Calculated properties

## HfPt2Se6 (P-3m1), neutral platinum vacancy defect, 36 atoms per supercell, pure elements as reference
MACE-MPA-0 (machine-learned potential) results
remark: doubtful: it includes the strain energy of another functional's geometry
formation enthalpy: 2.76 eV

## CsCl-type SiCo (Pm-3m), (110) surface, 17.7 Å film
PBE results
DOS within ~0.2 eV of E_F: 0.660 states/eV per atom
spin polarization P close to the Fermi level: -31.23 %
largest single-site spin moment (m_max): 0.670 Bohr magnetons

## In5As4Sb (Cm), neutral oxygen at an interstitial site, periodic cell with 30 atoms
HSE06+D3(BJ) results
remark: doubtful: the step to a band edge, which was taken from another method's bands, may not hold here
computed HOMO-LUMO gap: 0.000 eV

## α-quartz SiO2 (P3121), Al substituting for Si, 1 in 9
PBE+D4 results
total spin magnetic moment of the cell: 1 Bohr magnetons
largest single-site spin moment (m_max): 0.226 Bohr magnetons

## ScTaO4 (I41md)
PBE results
unit cell dimension a: 6.795 Å
c lattice constant: 6.327 Å

## ZnAg3 (P63/mmc)
PBEsol results
computed band-gap energy: 0.00 eV

## Ti3GeO8 (P3m1)
PBEsol results
highest phonon frequency at q = 0 for the cell used in the calculation: 1016 cm^-1

## Al2GaP2As(11-20) (P3m1), 3.9 Å thin film
LDA results
conduction band minimum below the vacuum level: 4.01 eV

## ZrNbCN (R3m), neutral zirconium vacancy defect, 28 atoms per supercell, pure elements as reference
r2SCAN results
formation enthalpy: 4.00 eV

## NiAgCu2(1 1 0) (P4mm), 7.6 Å thin film
PBEsol results
E_surf: 1.65 J/m²

## 2H-GaP(10-10), 6.6 Å thin film
PET-MAD-S 1.6+D3(BJ) (machine-learned potential) results
E_surf: 0.91 J/m²
lab value: GaP (zinc-blende, F-43m): surface energy = 1.9 J/m² ((110) face)

## Ge3SSeTe(11-20) (P3m1), 6.0 Å thin film
PBE results
remark: doubtful: it includes the strain energy of another functional's geometry
E_surf: 0.28 J/m²

## GaAlPN (I212121)
PBE results
highest phonon frequency at q = 0 for the cell used in the calculation: 618.4 cm^-1
alloy formation enthalpy from the P-4m2 parent compounds GaAlP2 and GaAlN2: 144.7 meV atom⁻¹
hole eff. mass (directional harmonic avg.): 1.677 m_0

## NbSiAs (P4/nmm), substitutional tantalum impurity at the niobium site, site fraction 1/8
AM05 results
remark: doubtful: it includes the strain energy of another functional's geometry
substitution energy E_sub: 0.28 eV

## TaVO5(0 1 0) (P21/m), 9.3 Å thin film
PET-OMat-S+D3(BJ) (machine-learned potential) results
E_surf: 0.86 J/m²

## Mn2NiAu (P4/mmm), (110) surface, 6.3 Å film
PBE results
nearest-neighbor distance averaged over all atoms: 2.562 Å
slab thickness d between the centres of the outermost atoms: 4.207 Å
minimum distance between any two atoms: 2.405 Å